Computed values

We ran DFT-r2SCAN on SrIr$_{2}$As$_{2}$ (I4/mmm) and found that its elastic stiffness C11 is 230 GPa, its elastic stiffness C12 is 94.7 GPa, its elastic stiffness C13 is 90.7 GPa, its elastic stiffness C33 is 185 GPa, its elastic stiffness C44 is 50.1 GPa and its elastic stiffness C66 is 36.4 GPa.
We ran r2SCAN+U+rVV10 on Rb$_{2}$VIBr$_{5}$ (Imm2) and found that its electron mass parallel to the a-axis is 0.87 m_0, its electron m* (∥ b) is 2.3 m_0 and its effective electron mass in the c direction is 4.3 m_0.
We ran r2SCAN+rVV10 on RbLaMgCl$_{6}$ (P$\bar{3}$1c) and found that its hull distance is 83 meV per atom, its E$_{coh}$ is 4.11 eV atom⁻¹ and its ρ is 2.68 g/cm^3.
We ran DFT-r2SCAN on Mg4PdCu3 (P4/mmm) and found that its small-sphere absorption in water over the 400–700 nm range is 19 μm²/μm³ and its small-sphere absorption in water over the 700–1350 nm range is 2.2 μm²/μm³.